{"formula": "clean RuAl(110)", "case": "surface Ru atom (bonded to 6 Al and 4 Ru, and to Si of the adsorbate; 0.1 Å above the adsorbate-free surface's top heavy atom) beside reacted SiH2 (split into SiH (on Ru) and H (on Ru)), surface concentration Γ = 1.00 nm⁻²", "xc": "RPBE ΔSCF on r²SCAN+rVV10 geometries", "remark": "its lab check passed, but had no case like this; other products may be lower", "Ru 3d5/2 core-level shift with respect to the substrate line [eV]": 0.20}